Computed values

DFT (r2SCAN) gives orthorhombic MnPt [#62] a shear modulus of 62 GPa and a Young's modulus E of 165 GPa.
DFT (r2SCAN) predicts that Pt3AgSn6 [I4/mmm] has a mass density of 10.77 g cm⁻³, an E_compound − E_competing phases of 112 meV/atom, a cohesion energy of 4.23 eV/atom and a Fermi-level density of states of 0.33 per eV per atom.
r2SCAN+rVV10 gives the (11-2) surface of monoclinic LaSe2 [#14] an E_surf of 0.76 J/m^2.
r2SCAN+D4 gives bayerite Al(OH)3 [#14] a magnetic moment of 0.00 μB/atom.
DFT (r2SCAN) predicts that Zr3Ni5Pt4 [C2/m] has a mass density of 12.84 g cm⁻³, a cohesion energy of 6.01 eV/atom and a Fermi-level density of states of 0.165 per eV per atom.
r2SCAN+rVV10 gives cubic In3Bi [#221] a mass density of 8.30 g cm⁻³, an E_compound − E_competing phases of 61 meV/atom, a cohesion energy of 2.58 eV/atom and a Fermi-level density of states of 0.48 per eV per atom.
r2SCAN+rVV10 gives Ba4Zn5As4O3 [C2221] a magnetic moment of 0.00 μB/atom.
r2SCAN+rVV10 predicts that the (101) surface of monoclinic Li2TbYTe4 [#10] (remark: may be polar) has an E_surf of 0.56 J/m^2.
DFT (r2SCAN) gives trigonal KTi18Ga6C9O6 [#162] a shear modulus of 62 GPa and a Young's modulus E of 156 GPa.
DFT (r2SCAN) gives the (110) surface of orthorhombic WNiBe [#74] (without spin polarization) an E_surf of 3.28 J/m^2.
r2SCAN+rVV10 gives Ag2TiTe3 [C2/m] a mass density of 7.19 g cm⁻³, an E_compound − E_competing phases of 134 meV/atom, a cohesion energy of 3.45 eV/atom and a Fermi-level density of states of 0.04 per eV per atom.
the study of adsorption in HSE06+D4 (starting from r2SCAN's structures) gives the (100) surface of cubic Zr3TaN4 [#221] a ΔE_ads of H (HSE06-D4) of -0.75 eV, a ΔE_ads of N (HSE06-D4) of 0.07 eV and a ΔE_H* − ΔE_N* at the HSE06-D4 level of -0.82 eV.
DFT (r2SCAN) predicts that rhombohedral V16Cd8C11 [#166] has a formation energy from the elements of -0.45 eV/atom.
r2SCAN+U gives rhombohedral GdCuO3 [#167] a mass density of 8.21 g cm⁻³ and an E_compound − E_competing phases of 85 meV/atom.
r2SCAN+rVV10 predicts that cubic Cs9AsTe3 [#221] has a mass density of 4.04 g cm⁻³, an E_compound − E_competing phases of 14 meV/atom and a cohesion energy of 2.35 eV/atom.
DFT (r2SCAN) predicts that CeNi2Zn3 [P6/mmm] has a maximum on-site magnetic moment of 0.89 μB, a saturation magnetic polarisation Js of 0.00 T, a modulus of the electron spin polarization P(EF) of 0.00 % and an energy by which FM order is favored over the best competing order of -5 meV per magnetic atom.